Calculated properties

* LaAlGe (space group I4_1md), (101) face, La-terminated, with Al beneath and, on the other side, La-terminated, with Ge beneath: r2SCAN γ_avg 1.11 J/m², average isotropic surface stress (positive = tensile) 0.8 N/m
* Ni7Ge4 (space group Imm2), (141) face, NiGe2-terminated, with 4 Ni beneath and, on the other side, NiGe-terminated, with NiGe and 4 Ni beneath: r2SCAN γ_avg 1.59 J/m², average isotropic surface stress (positive = tensile) 2.6 N/m
* LaPd5 (space group P6/mmm), (10-11) surface, ending in half a plane of Pd over Pd and Pd and, on the other side, ending in half a plane of Pd over LaPd2: r2SCAN γ_avg 1.51 J/m², average isotropic surface stress (positive = tensile) 1.3 N/m
* Zr2Te3 (space group R-3), (0001) face, Zr-terminated, with 3 Te beneath and, on the other side, terminated by 3 Te, with Zr beneath: r2SCAN+rVV10 γ_avg 0.80 J/m², average isotropic surface stress (positive = tensile) -0.2 N/m